Formula & Symmetry & System & Theory & Remark & Result \\
\hline
Ta2VW3 & P4/mmm & (110) surface, 8.9 Å film & mBEEF & - & work function Φ 4.80 eV \\
ordered In0.4Ga0.6P & I-4m2, No. 119 & neutral vacant indium site, 30-atom cell, chemical potentials of the pure elements & DFT-LDA & doubtful: it includes the strain energy of another functional's geometry & formation energy 4.06 eV \\
MgCd6ZnSe8 & I-4m2 & Sb substituting for Se (next to 3 Cd and 1 Mg), 1 in 16 & mBEEF & doubtful: it includes the strain energy of another functional's geometry & ΔE_sub 2.58 eV \\
BiInS3 & Pnma, No. 62 & (001) surface, slab thickness = 13.0 Å & DFT (PBEsol) & - & ionization potential 5.89 eV \\